First-principles data

We ran one-shot HSE06 on r2SCAN+rVV10 orbitals and geometries on an unsupported 5-cation-layer HfO2 (-111) slab cleaved from the monoclinic P21/c phase (lateral cell dimensions optimized, as-cut areas used, no adsorbates) (remark: not checked against measurements; the k-mesh can miss a band edge) and found that its ionisation energy (mean of both faces) is 7.65 eV, its E_vac − E_CBM averaged over both faces is 2.25 eV and its calculated bandgap (counting any surface states) is 5.40 eV.

We ran rev-vdW-DF2 on CHC(C)C adsorbed on Ni(111) and found that its net QTAIM charge on the adsorbate is -1.06 e, its ΔWF on adsorption, 0.85 nm² per adsorbate is -0.05 eV and its top harmonic vibrational frequency of the adsorbed species is 2982 1/cm.

When an In atom (neighbours O at 2.08, 2.14, 2.16, 2.18 and 2.25 Å; nearest metal In at 3.27 Å; 4.51 Å from the defect) at an O vacancy (charge +1; the missing O was bonded to 2 In and 1 Ga; nearest metals In at 1.9 Å, In at 2.1 Å, Ga at 2.3 Å, In at 3.3 Å and In at 3.7 Å) in amorphous InGaZnO_x (In/Ga/Zn molar ratio 3/1/2) is calculated with HSE06 on r2SCAN geometries (remark: a learned potential made the glass; it may ionize in a larger cell; this form is never the stable one in HSE06), the Ns↑ − Ns↓ in the atom's PAW sphere is 0.004 electrons, the atomic p spin population (PAW sphere) is 0.002 electrons and the spin-up minus spin-down d occupation in the atom's PAW sphere is 0.001 electrons.

We ran r2SCAN+rVV10//rev-vdW-DF2 on cyclo[CH2CH2CHCHCH]* decomposition to adsorbed cyclopentadiene and adsorbed atomic hydrogen on Al-terminated Al3Ta(110) (remark: the same calculation in rev-vdW-DF2 missed its lab check) and found that its activation barrier relative to the adsorbed reactant is 1.33 eV.

We ran rev-vdW-DF2 on *CH3N(CH2)CH3 → *CH3N(CH)CH3 + *H on the Al/Ni-terminated NiAl(110) facet (remark: not checked against measurements) and found that its reaction energy at infinite separation of the adsorbed species is 0.22 eV.

When the isolated neutral Br–Au diatomic system (lowest electronic state found, classical scattering, repulsive part of the potential, vs. center-of-mass energy) is calculated with scalar-relativistic CCSD(T) (remark: not checked against measurements), the elastic momentum-transfer cross section Qm at 100 eV is 4.93 Å² and the elastic momentum-transfer cross section Qm at 300 eV is 3.25 Å².

When gaseous HfCl3(NH3) (name: amminetrichlorohafnium) is calculated with ωB97X-D3(BJ), the Hirshfeld charge q(Hf) is 0.46 e, the least positive chlorine partial atomic charge (Hirshfeld) is -0.25 e, the most positive chlorine Hirshfeld atomic charge is -0.23 e, the net charge on the ammine ligand from Hirshfeld population analysis is 0.27 e, the spin population (Hirshfeld) of the hafnium atom is 0.88 and the Hirshfeld spin on each Cl is 0.02.

When Si-terminated TiSi(210) (lattice constants b < c < a) with adsorbed SiI3CH3 is calculated with r2SCAN+rVV10//rev-vdW-DF2 (remark: the same calculation in rev-vdW-DF2 missed its lab check on binding energies; an adsorbate has partly split; some starts fell apart, so it may be short-lived), the free energy of adsorption with harmonic vibrational contributions at 200 °C and 10 Pa is -0.53 eV, the free energy of adsorption with harmonic vibrational contributions at 300 °C and 10 Pa is -0.27 eV and the free energy of adsorption with harmonic vibrational contributions at 400 °C and 10 Pa is -0.01 eV.

We ran r²SCAN on an O atom (bonded to 2 Ga and 2 Zn; 2.81 Å from the defect) at interstitial H (charge -1; as H on metal; nearest metals Zn at 1.6 Å, In at 2.1 Å, Ga at 2.4 Å, Ga at 3.1 Å and Ga at 3.2 Å) in amorphous InGaZnO_x (In/Ga/Zn molar ratio 1/3/2) (remark: not checked against measurements; a learned potential made the glass; usually not the lowest form at this charge; includes a lasting rearrangement of the glass; without the cell's charged background, about 0.2 eV higher per unit of positive charge; with the core hole its sign may differ) and found that its initial-state oxygen 1s core-electron binding energy minus its mean value in the film without defects is 0.67 eV and its initial-state O 1s core-level binding energy shift relative to the same atom in the defect-free structure is -0.09 eV.

We ran scalar-relativistic CCSD(T) on the isolated neutral Pd–Pt diatomic system (lowest electronic state found, classical scattering, repulsive part of the potential, vs. center-of-mass energy) (remark: not checked against measurements) and found that its elastic momentum-transfer cross section Qm at 100 eV is 5.26 Å².

We ran PBE0-D3(BJ) on gaseous AsBr and found that its total dipole moment is 1.04 D, its orbital energy of the HOMO is -6.68 eV, its calculated HOMO-LUMO separation is 3.70 eV, its ZPE correction to the electronic energy is 1.9 kJ/mol, its S°_298 is 259 J/(mol K) and its harmonic wavenumber of the strongest infrared band is 314 1/cm.

When Ce-doped polar orthorhombic Hf0.5Zr0.5O2 (Pca2₁) with Ce on 6.25% of cation sites ((111) film, -1% biaxial strain, one Hf15Zr15Ce2O64 SQS) is calculated with r2SCAN+rVV10 (remark: not checked against measurements), the mean static dielectric constant at fixed strain is 23.5, the clamped out-of-plane dielectric constant of the film (static) is 24.3, the mean high-frequency relative permittivity is 5.04, the static relative permittivity εr along the long axis a at constant strain is 20.5, the low-frequency dielectric constant along [010], clamped cell is 25.0 and the static k value along the polar c axis at fixed strain is 24.9.

When the oxygen impurity at a Σ13 (320)/[001] symmetric tilt grain boundary in face-centered cubic copper (at interstitial sites, 4.34 atoms nm⁻² of solute) is calculated with r²SCAN (remark: the solute changed the boundary's structure), the shortest O–Cu interatomic distance is 1.96 angstrom, the QTAIM (Bader) atomic charge of the O solute is -1.12 e and the expansion normal to the boundary relative to the clean boundary is 0.31 angstrom.

When SiH3(NiPr2) adsorbed on amorphous SiO2 functionalized with Si-CH3 groups at 4.1 per nm² (molecular adsorption, coverage 0.69 nm⁻²) is calculated with HSE06-D3//r2SCAN+rVV10 (remark: not checked against measurements; one small patch, and a learned potential made the glass), the E_slab+ads − E_slab − E_ads,free is -0.70 eV.

We ran B2GP-PLYP-D3(BJ)//ωB97X-D3(BJ) on gaseous VO(OH)2 (name: dihydroxooxovanadium) (remark: not checked against measurements) and found that its IP_vert is 8.39 eV, its adiabatic ionization energy is 8.28 eV, its adiabatic electron affinity is 1.00 eV and its first VDE of the corresponding monoanion is 1.61 eV.

We ran r²SCAN on O vacancy in amorphous In–Ga–O with a cation ratio In:Ga of 3:1 (sample #2 (180 atoms), Fermi level at the CBM, relative to ½O2) (remark: a learned potential made the glass; not checked against measurements) and found that its lowest defect formation energy over all sites, charge state +2 is 1.19 eV and its lowest defect formation energy over all sites, charge state 0 is 2.51 eV.

When gaseous ZnMe(NSi2H6) (name: (disilylamido)(methyl)zinc) is calculated with ωB97M-V//ωB97X-D3(BJ) (remark: not checked against measurements), the IP_vert is 9.25 eV, the adiabatic ionization energy is 8.72 eV, the adiabatic electron affinity is 0.15 eV and the first VDE of the corresponding monoanion is 1.35 eV.

We ran ωB97M(2) with measured sublimation enthalpies on the reaction Ru(PhEt)(chd)(g) + 4 N2H4(g) → Ru(s) + C6H6(g) + 8 HCN(g) + 10 H2(g) (PhEt: ethylbenzene, chd: 1,3-cyclohexadiene) (remark: the same calculation in ωB97M-V missed its lab check) and found that its reaction enthalpy ΔH at T = 298 K is 6.62 eV.

We ran ωB97M-V/SMD//B3LYP-D4 with no outer waters and a literature proton hydration energy on [Ag(C6H5N3)(H2O)3]⁺(aq) ⇌ [Ag(C6H4N3)(H2O)](aq) + 2 H2O + H⁺(aq) (ligand, in any protonation state: benzotriazole) (remark: this method missed its lab check; the method's mean absolute error on like measurements is 4.1 log units; a structure keeps a stray imaginary mode) and found that its pKa value at 25 °C is -0.2 and its standard Gibbs free energy of reaction at 25 °C is -1.3 kJ/mol.

We ran r²SCAN on an O atom (bonded to 2 Ga and 2 Zn at 1.85 to 2.43 Å) in amorphous In-Ga-Zn oxide (In:Ga:Zn = 1:3:6) (defect-free, quenched sample 4) (remark: such values missed their lab check; a learned potential made the glass) and found that its ¹⁷O QCC (C_Q) is 3.53 MHz and its ηQ is 0.77.

When the gas-phase dissociation IrCp(CO)(PH3) → IrCp(CO) + PH3 is calculated with B2GP-PLYP-D3(BJ)//ωB97X-D3(BJ) (remark: not checked against measurements; a ground state's spin is unsure), the bond dissociation energy D_0 is 2.84 eV.

When Ti-substituted HfO2 (monoclinic, P21/c) with a Ti cation fraction of 6.25% (zero stress, one Hf30Ti2O64 special quasirandom structure (SQS)) is calculated with r2SCAN+rVV10, the mean Z* of Ti is 5.08 e, the mean Z* of Hf is 5.16 e and the mean Z* of O is -2.58 e.

We ran r2SCAN on HSE06 geometries on the B interstitial (B_{i}) in zinc-blende Si0.5Ge0.5 (an ordered alloy, charge 0, spin 1/2, about Cs symmetry, nucleus: Si with 4 Ge at 2.32 to 2.41 Å, 2.32 Å from the atom with the most spin, mean of 2 alike) (remark: this charge is never the stable one) and found that its spin density integrated over the atom's Voronoi cell is 0.033 electrons.

When the Al/TiN/Al trilayer of fcc Al(111) and N-terminated rock-salt TiN(111), 7 atomic planes thick (stacked bottom to top, max. strain 3.7%, parallel close-packed directions, aligned electrodes) is calculated with PBEsol + Landauer transport (remark: the same calculation in r2SCAN missed its lab check on sharp joins of pure metals; an idealized interface), the resistance-area product is 2.38 fΩ m², the mean probability of electron backscattering at the interface is 77.0 % and the Landauer conductance per unit cross-sectional area is 0.3242 ×10¹⁵ S/m².